{"compound": "trigonal K2Fe(PO4)2", "space_group": "P-3, trigonal", "method": "r2SCAN+U", "n(K 3p) per atom summed over filled states": 6.0, "band center ε_3p − E_VBM of occupied K states [eV]": -11.30, "n(Fe 3d) per atom summed over filled states": 5.6, "band center ε_3d − E_VBM of occupied Fe states [eV]": -5.72, "n(P 3p) per atom summed over filled states": 1.0, "band center ε_3p − E_VBM of occupied P states [eV]": -4.68}
{"compound": "Hf5Sn3Ge", "space_group": "P63/mcm", "method": "r²SCAN", "real part of the dielectric function at 633 nm": 6.6, "dielectric loss factor ε″ at 633 nm wavelength": 21}